formula	space group	system	method	remark	result
Ag at the fcc Rh Σ7 (321)[1̄11] symmetric tilt GB	-	most favorable segregation site, 1 solute per 0.81 nm²	r2SCAN	-	shortest Ag-Rh distance from the solute 2.61 Å; net atomic charge of the Ag solute (Bader) 0.06 e; site volume of the Ag solute from Voronoi tessellation 15.6 Å^3
Nb5 cluster on Ag(111)	-	no reaction with the surface	r2SCAN+rVV10	this method missed its lab check	heaped or upright minus flat-lying energy difference -0.07 eV
the reaction ScBr3* → ScBr2* + Br* on Al/Sc-terminated Al3Sc(111) precovered with 10.3 Sc per nm²	-	1.16 nm² cell	r2SCAN+rVV10//rev-vdW-DF2	the same calculation in rev-vdW-DF2 missed its lab check on clean surfaces' barriers	transition-state energy relative to the gas-phase reactant -4.22 eV; transition-state destabilization relative to the clean surface, both energies referenced to the gas (positive = less stable) -1.73 eV
cubic molybdenum	Im3̄m, No. 229	randomly distributed substitutional Ta on Mo sites, c = 6.0/100 per lattice site, no phonons, direction-averaged	PBEsol + Kubo-Greenwood	spin-orbit coupling, which is left out, would probably raise it	residual electrical resistivity 2.5 uOhm cm; residual resistivity per unit defect concentration 0.42 μΩ cm per % of sites
4H-silicon carbide	-	Ag interstitial (Agᵢ), 4H polytype, charge 0, spin 1/2, about Cs symmetry, nucleus: Si with 4 C at 1.87 to 1.90 Å and 1 Si at 2.55 Å, 2.55 Å from the atom with the most spin, mean of 2 alike	PBEsol on HSE06 geometries	this charge is never the stable one; the isotropic part lacks core polarization	²⁹Si Fermi contact term -30.3 MHz; b(²⁹Si) (A∥ = a + 2b) -0.82 MHz
zincblende cadmium telluride	-	Pb-on-Cd substitution (Pb_Cd), total magnetic moment 1 μB for q = +1 and 0 μB for q = 0	HISS + one-dimensional multiphonon theory with HSE06 coupling	other routes probably dominate; depends on where the coupling is taken; such values missed their lab check badly, and real capture can be far faster	direct nonradiative multiphonon hole capture cross section at room temperature, initial charge state 0 4e-20 cm²
zircon (ZrSiO₄)	-	H-F pair (Hᵢ–F_O), charge +1, spin 1/2, about C1 symmetry, nucleus: O with 1 Si at 1.62 Å and 2 Zr at 2.13 to 2.27 Å, 2.27 Å from the atom with the most spin	PBEsol on HSE06 geometries	this charge is never the stable one	isotropic ¹⁷O HFCC 1.83 MHz; anisotropic ¹⁷O hyperfine coupling constant b (A∥ = a + 2b) -0.92 MHz; ¹⁷O quadrupole coupling constant -2.50 MHz; site spin magnetisation (Voronoi-cell integration) 0.014 electrons
aqueous cleavage of the Si-As bond of SiH2(OH)-AsH2 (a cluster model of arsenic-doped silicon) by HF with H3O⁺	-	microsolvated by 3 additional H2O, c(preassociated etchant) = 1 mol/L, associative path	r2SCAN-D4/SMD//B3LYP-D4	this method missed its lab check	Gibbs free energy change at 25 °C on going from the separated reactants to transition state 4 (breaking of the Si-As bond) 36.0 kJ mol⁻¹; ΔGPC relative to isolated reactants (T = 25 °C) -58.0 kJ mol⁻¹
N_O defect near the interface between amorphous Al₂O₃ and the amorphous InGa₃Zn₂O₈ beneath it	-	0.7 Å from interface 1 in a-Al₂O₃, coordinated by 3 Al	HSE06	one site in one model; shallow levels aren't counted; includes a wider rearrangement of the stack; a more oxidized form may be more stable; a charge that is stable in HSE06 wasn't tried in r2SCAN	q(EF = E_VBM), a-InGa₃Zn₂O₈ 5 e; stable charge state at the CBM of amorphous InGa₃Zn₂O₈ -1 e
F interstitial in amorphous In-Ga-Zn-O (In:Ga:Zn = 1:4:1)	-	charge -1 state, F in the fluoride configuration, nearest neighbours Ga (1.94 Å), Ga (2.19 Å), In (2.22 Å)	r2SCAN	a learned potential made the glass	highest harmonic wavenumber of the defect with the host atoms frozen 432 cm-1; Bader charge on that F atom -0.81 e
amorphous GeSe	-	reaction Ge-Ge + H2O → Ge-OH + H-Ge of one molecule with one Ge-Ge bond, at one 2.56 Å bond picked as typical, with the attacked Ge bonded to 1 Se and 2 Ge, and the leaving Ge to 1 Se and 3 Ge at angles of 98°, 128° and 132° to the bond	rev-vdW-DF2 on r2SCAN+rVV10 geometries	barely checked against measurements; a learned potential made the glass; other bonds change too; probably about 0.2 eV too low, to judge by coupled cluster on molecules; includes the molecule's move from another atom, where it may react more easily; the attacked bond doesn't fully break	activation energy Ea from the lowest-energy pre-reaction state at the bond 1.77 eV
tetragonal indium	I4/mmm, No. 139	bct, (011)[111̄] shear, other stress components relaxed	PBEsol	in r2SCAN the structure is unstable, or nearly so, even before it's strained; so low a stress is rough, and there may be a later peak; the structure may change to another form before the highest stress	true shear stress at a shear strain of 7% -0.02 GPa; true shear stress at a shear strain of 10.5% -0.05 GPa; true shear stress at a shear strain of 14% 0.09 GPa; true shear stress at a shear strain of 17.5% 0.30 GPa; true shear stress at a shear strain of 21% 0.48 GPa; true shear stress at a shear strain of 24.5% 0.59 GPa
cassiterite (tin dioxide)	-	Cd-on-Sn substitution (Cd_Sn), minimum-energy configuration at every charge state	r2SCAN	not checked against measurements	(−2/−1) thermodynamic transition level above the valence band edge 0.83 eV; ∂(ε(-1/-2) − E_VBM)/∂P 24 meV/GPa; d(EC − ET)/dp, -1/-2 level 29 meV/GPa
clean InP(110)	-	C atom (in C2H6N; bonded to 3 H and N; one of 2 alike) of the adsorbed product of the step Hf(NMe2)4 → Hf(NMe2)3* + NMe2*, adsorbed at an areal density of 0.68/nm²	PBEsol ΔSCF on r2SCAN+rVV10 geometries	not checked against measurements; the product may have lower forms	C 1s core-level shift (CLS) vs. C bonded to 3 H and N in gas-phase TDMAH, averaged over 8 such atoms -1.30 eV
diamond cubic silicon	-	N-S pair (Nᵢ–S_Si), charge 0, spin 1/2, about Cs symmetry, nucleus: Si with 1 S at 2.30 Å and 3 Si at 2.34 to 2.35 Å, 3.9 Å from the atom with the most spin	HSE06	the cell is far too small for this state	site spin magnetisation (Voronoi-cell integration) 0.073 electrons; s-orbital spin population in the atom's PAW sphere 0.003 electrons; integrated p spin density inside the atomic PAW sphere 0.021 electrons; d-projected spin magnetization within the atom's PAW sphere 0.001 electrons
hexagonal gallium nitride	-	Rh interstitial (Rhᵢ), charge +1, spin 1, about C3v symmetry, nucleus: Rh with 6 N at 2.22 to 2.43 Å and 6 Ga at 2.29 to 2.61 Å, part of the defect and with the most spin	HSE06	transition-metal guests' couplings missed their lab check; the orbital term is left out, and may be large	smallest-magnitude eigenvalue of the ¹⁰³Rh hyperfine tensor A 55.5 MHz; rhodium-103 principal hyperfine constant of middle magnitude 55.5 MHz; principal component of the ¹⁰³Rh A tensor largest in absolute value 62.1 MHz; core-polarisation contribution to A_iso(Rh-103) 14.2 MHz